Na2AcYSe4 in P2/m, neutral point defect V_Ac, 32-atom cell by DFT-LDA (remark: doubtful: the moment doesn't fit the electron count, so bands are partly filled on this k-mesh) => net spin magnetization integrated over the cell 1.971 μ_B, largest local spin magnetic moment μ_spin 0.180 μ_B
Pt2BiSbAs2 in P21 by HSE => electronic density of states near the Fermi level (within about 0.4 eV) 0.101 states/eV per atom
Ti2Nb3N5(001) slab in C2/m, 9.7 Å film by HSE (remark: doubtful: it includes the strain energy of another functional's geometry) => surface energy 1.87 J m-2
HfTeSe4 in C2/m, isolated sheet, 3 layers by HSE06+D3 => electron affinity 4.49 eV
CoNiCu2(11-20) slab in P-6m2, 4.9 Å film by PBEsol+DMFT => maximum dynamically screened moment of a d shell in the paramagnetic state 1.635 μ_B, largest instantaneous d-shell magnetic moment 1.855 μ_B, quasiparticle mass enhancement 4.145
Zn8SeTe7 in Cm, neutral point defect Zn_i, 32-atom cell, from the pure elements by PET-OMAD-S (machine-learned potential) => defect formation enthalpy ΔH_f 1.53 eV
NbW2Mo2S10, neutral point defect V_S (next to 2 Mo and 1 Nb) in a sheet, 30-atom cell, from the pure elements by SevenNet-l3i5 (machine-learned potential) => defect formation enthalpy ΔH_f 2.11 eV
Ca2Pb4Te2Se3S in Pmmm by r2SCAN-L => photon energy at which the absorption coefficient reaches 10 μm⁻¹ 1.868 eV, 589 nm reflectivity 43.01 %, refractive index at 589 nm 4.595, extinction coefficient κ (λ = 589 nm) 0.973, refractive index at 193 nm 0.855, extinction coefficient κ (λ = 193 nm) 1.735
VCo2Ge in I4/mmm by r²SCAN => bulk modulus B 220 GPa
Sn5Ge7 in P-4m2, point defect In_Ge (site 4 of 4), 1 in 14 by GGA-PBEsol => ΔE_sub 0.35 eV
CsAgCdTe2 in I-4m2, point defect Zn_Cd, 1 in 5 by r²SCAN => lattice parameter a 4.613 angstrom, lattice parameter c 15.97 angstrom, mean distance between the dopant and its 8 nearest neighbours 3.027 angstrom, lattice volume change on a per-atom basis -1.147 %
NbV4Pt5 in P4/mmm by GGA-PBEsol => bulk modulus B 266 GPa
W2CoRuCu3Ni in C2/m by HSE => electronic density of states near the Fermi level (within about 0.4 eV) 0.385 states/eV per atom, spin polarization P close to the Fermi level -0.55 %, largest local spin magnetic moment μ_spin 2.266 μ_B
Mg2CrCo3S8 in R-3m, Zn substituting for Co, 1 in 6 by GGA-PBEsol (remark: not the ground state) => ΔE_sub 0.54 eV
Sn4AsSeS2 in P2/m, point defect I_S (site 1 of 2), 1 in 8 by GGA-PBEsol => ΔE_sub 0.58 eV
RhZn2Ga in P21/m, (010) surface, 4.1 Å film by TM => vacuum work function 4.34 eV